tetragonal CuAl2(101) on an orthorhombic Pt3Ge2(001) substrate / r2SCAN+rVV10 / work of separation per unit area 2.63 J/m² / shortest nearest-neighbour distance across the interface 2.33 Å / work function difference (CuAl2 minus Pt3Ge2) -0.231 eV
Ibam SiSe2(010) on R-3m RbSmO2(0001) / r2SCAN+rVV10 with HSE06 band edges (remark: 4f levels left out) / Ev(SiSe2) - Ev(RbSmO2) -1.87 eV / Ec(SiSe2) - Ec(RbSmO2) -4.09 eV
P-3m1 SiTe2(0001) on R-3m AgInO2(01-12) / r2SCAN+rVV10 (remark: this method failed a lab check: work of separation) / work of separation per unit area 0.509 J/m²
Fm-3m Cu(100) on Pm-3m K3OI(100), fit 2 / r2SCAN+rVV10 / shortest nearest-neighbour distance across the interface 1.95 Å / interface dipole potential step ΔV 3.43 eV
cubic MgSe(100)/cubic GaAs(100) interface, lattice match 2 / r2SCAN+rVV10 with HSE06 band edges / Ev(MgSe) - Ev(GaAs) -1.32 eV / Ec(MgSe) - Ec(GaAs) -0.0875 eV
orthorhombic PtGe2(010) on a cubic KF(100) substrate / r2SCAN+rVV10 / shortest nearest-neighbour distance across the interface 2.02 Å / interface dipole potential step ΔV 2.68 eV
cubic Au(111)/cubic BaF2(111) contact / r2SCAN+rVV10 with HSE06 band edges (remark: this method failed a lab check: a barrier's change between two metals on one substrate) / n-SBH 4.32 eV / p-SBH 4.51 eV
Fm-3m Al(110) on Cmcm CaAg(010) / r2SCAN+rVV10 / work of separation per unit area 1.80 J/m² / shortest nearest-neighbour distance across the interface 2.69 Å / work function difference (Al minus CaAg) 1.52 eV
cubic perovskite BaMoO3 / r²SCAN / cell volume per atom 13 Å3/atom
Ru2Si on SiGe(001) / r²SCAN / interfacial energy σ 0.139 J/m²
trigonal Ag2F(10-10)/tetragonal Tb2O2Te(103) contact / r2SCAN+rVV10 with HSE06 band edges (remark: this method failed a lab check: a barrier's change between two metals on one substrate; 4f levels left out) / n-SBH 1.66 eV / p-SBH 0.0998 eV
4H SiC(10-10) on P42/mnm ZnF2(110) / r2SCAN+rVV10 with HSE06 band edges / Ev(SiC) - Ev(ZnF2) 3.24 eV / Ec(SiC) - Ec(ZnF2) 0.230 eV
rhombohedral GeTe(11-20)/tetragonal Cs2HgO2(001) interface / r2SCAN+rVV10 with HSE06 band edges / Ev(GeTe) - Ev(Cs2HgO2) 1.79 eV / Ec(GeTe) - Ec(Cs2HgO2) -0.908 eV
calcium zinc oxysulfide in P63mc / HSE06 with spin-orbit coupling where it matters, over all directions / electron band mass 0.29 mₑ
hexagonal Pr(0001) on an orthorhombic Si2N2O(010) substrate / r2SCAN+rVV10 / shortest nearest-neighbour distance across the interface 2.41 Å / interface dipole potential step ΔV -0.929 eV
cubic GaAs(100) on a tetragonal Ca2ZnN2(001) substrate / r2SCAN+rVV10 / work of separation per unit area 1.14 J/m² / shortest nearest-neighbour distance across the interface 1.92 Å / interface dipole potential step ΔV 2.91 eV
tetragonal Nd2O2Te(101) on a cubic Gd2O3(110) substrate / r2SCAN+rVV10 / work of separation per unit area 1.55 J/m² / shortest nearest-neighbour distance across the interface 2.22 Å / interface dipole potential step ΔV -0.244 eV
Pd2Ge on InAs(001) / r²SCAN / interfacial energy σ 0.755 J/m²
cubic Pd(111) on a hexagonal GaS(0001) substrate / r2SCAN+rVV10 / shortest nearest-neighbour distance across the interface 2.35 Å / interface dipole potential step ΔV 0.692 eV
cubic ZrRh3(100) on a hexagonal MoS2(0001) substrate, lattice match 2 / r2SCAN+rVV10 (remark: this method failed a lab check: work of separation) / work of separation per unit area 1.88 J/m²
magnesium peroxide in Pa-3 / r²SCAN / shear modulus 94 GPa / Young's modulus 230 GPa
TiSi on InGaP2(110) / r²SCAN / interfacial energy σ 0.688 J/m²
tetragonal TiSb2(101)/rhombohedral RbLaS2(10-14) contact / r2SCAN+rVV10 with HSE06 band edges (remark: this method failed a lab check: a barrier's change between two metals on one substrate) / n-SBH 0.779 eV / p-SBH 2.65 eV
Pm-3m HoHg(100) on Pm-3m TbHg(100), fit 4 / r2SCAN+rVV10 / work of separation per unit area 2.95 J/m² / shortest nearest-neighbour distance across the interface 3.18 Å / work function difference (HoHg minus TbHg) -0.949 eV